1. Pb2CdSnTe4 (lead cadmium tin telluride) [Imma, #74], Imma-type order, 62% pairs of dissimilar atoms: DFT-PBEsol (remark: doubtful) density of states within about 0.4 eV of the Fermi level 0.153 states/eV per atom
2. intermetallic LaY5Bi6 [C2/m, #12]: AM05 density of states within about 0.4 eV of the Fermi level 0.180 states/eV per atom